Computed values

According to HSE06, intermetallic Ta$_2$Ti$_3$Mn in R-3m has a DOS within ~0.2 eV of E$_F$ of 0.647 states/eV per atom, a G$_{VRH}$ of 82.87 GPa, an E$_{Hill}$ of 214.0 GPa, an elastic constant C$_{11}$ of 282.3 GPa, an elastic constant C$_{12}$ of 92.46 GPa and an elastic constant C$_{13}$ of 124.8 GPa. According to PBEsol, intermetallic CaHfCu$_4$Al$_2$ in P-6m2 has a DOS within ~0.2 eV of E$_F$ of 0.459 states/eV per atom, a G$_{VRH}$ of 49.62 GPa, an E$_{Hill}$ of 125.0 GPa, an elastic constant C$_{11}$ of 194.7 GPa, an elastic constant C$_{12}$ of 71.84 GPa and an elastic constant C$_{13}$ of 47.04 GPa. According to r2SCAN-L, intermetallic Nb$_5$Mn in Cmmm has a DOS within ~0.2 eV of E$_F$ of 1.025 states/eV per atom. According to PBEsol, intermetallic Ta$_3$Pd$_2$ in I4/mmm (under biaxial strain of +1% in the (001) plane) has a DOS within ~0.2 eV of E$_F$ of 0.706 states/eV per atom and an average in-plane normal stress (+ tensile, − compressive) of 2.925 GPa.